DFT (r2SCAN) predicts that ScIr2B2 [I4/mmm] has a ρ of 12.17 g/cm^3, an energy relative to competing phases of 47 meV per atom, an E_coh of 6.90 eV/atom and a total DOS at the Fermi energy of 0.34 per eV per atom. hybrid DFT (HSE06) gives LiGdTe2 [P3m1] a calculated smallest direct gap of 2.65 eV.